At the HSE06 level, YGa4ScN6 (P3m1) (on the lattice of YGa4AlN6) shows a calculated bandgap energy of 3.38 eV.

At the evGW0@PBEsol level, monoclinic BiYK2Te4 (P2/m) shows a calculated bandgap energy of 2.38 eV.

According to HSE06, orthorhombic NH4Br (ammonium bromide) (Imm2) (remark: doubtful: the pseudopotential, basis or grid may have caused an error) has a calculated bandgap energy of 7.24 eV.

According to MS0, L12 SnPt3 (Pm-3m) (+2% biaxial strain in the (001) plane, other dimensions held) has a calculated bandgap energy of 0.00 eV.